Simulation summary

wurtzite ZnO(10-10) fluorinated to 11.9 F/nm², surface Zn atom (bonded to 2 F and O, and to I of the adsorbate; 1.3 Å below the adsorbate-free surface's top heavy atom) beside reacted SiH2I2 (split into FH2ISi (with F from the slab, with no bond to the surface) and I (on Zn)), coverage 0.75 per nm²; HSE06 ΔSCF on r2SCAN+rVV10 geometries (remark: its lab check passed, but had no case like this; the surface is metastable, as it has a lower form; its calibration, in a metal, may not carry over; other products may be lower); core-level Zn 2p3/2 binding energy (from the vacuum level of the adsorbate-free surface, calibrated to one measured line) 1028.84 eV
amorphous indium gallium oxide with an atomic In:Ga ratio of 1:5, O atom (bonded to 1 In and 2 Ga; 3.02 Å from the defect) at an O vacancy holding one H (charge +1; as H on metal; the missing O was bonded to 1 In and 2 Ga; nearest metals Ga at 1.6 Å, In at 2.3 Å, Ga at 2.7 Å, Ga at 2.9 Å and Ga at 3.2 Å); LAK on r2SCAN geometries (remark: such values missed their lab check; a learned potential made the glass; includes a lasting rearrangement of the glass); quadrupole coupling C_Q of ¹⁷O 4.67 MHz
cubic ScAl (space group Pm-3m), sodium diffusing by the vacancy mechanism, on Al's site, paired with a vacancy of Al; optB86b-vdW on r2SCAN geometries (remark: the same calculation in r2SCAN missed its lab check; the whole cell distorts, so it may depend on the cell's size; an upper bound); activation energy of diffusion at a fixed vacancy concentration 2.65 eV
amorphous In-Ga-Zn oxide (In:Ga:Zn = 1:3:6), In atom (bonded to 5 O at 2.09 to 2.21 Å), defect-free, quenched sample 8; LAK on r2SCAN geometries (remark: such values missed their lab check, which had only other elements; a learned potential made the glass; the sign means little, as η is near 1); quadrupole coupling C_Q of ¹¹⁵In -192 MHz
alpha-quartz SiO2 (space group P3221), Zr on Si's site next to interstitial Li, charge 0, spin 1/2, about C2 symmetry, nucleus: O with 2 Si at 1.61 Å, 3.39 Å from the atom with the most spin, mean of 2 alike; PBEsol on HSE06 geometries; isotropic ¹⁷O hyperfine coupling a -28.8 MHz; axial ¹⁷O hyperfine coupling b (A∥ = a + 2b) -0.82 MHz; quadrupole coupling eQVzz/h of ¹⁷O -5.21 MHz; net spin on the atom (in its Voronoi cell) 0.033 electrons
baddeleyite-type hafnia, aluminum at the hafnium position next to tungsten at the hafnium position, charge -2, spin 3/2, about C1 symmetry, nucleus: O with 2 Hf at 2.04 to 2.13 Å and 1 W at 2.16 Å, 2.16 Å from the atom with the most spin; HSE; net p spin on the atom (in its PAW sphere) 0.005 electrons
clean Cu(111), O atom (bonded to C and Si; one of 2 alike) of intact adsorbed SiPh(OMe)3, coverage 0.67 per nm²; PBEsol ΔSCF on r2SCAN+rVV10 geometries (remark: its lab check passed, but had no case like this; the hole is probably overscreened in this small cell; a charge-transfer final state, so the main line may lie higher); core-level O 1s binding energy (from the Fermi level, calibrated to one measured line) 533.12 eV
the gas-phase dissociative electron attachment e⁻ + P(NH2)(NHtBu)2 → P(NH2)(NHtBu)⁻ + NHtBu; r2SCAN-D4//ωB97X-D3(BJ) (remark: not checked against measurements); thermochemical threshold energy at 0 K 2.56 eV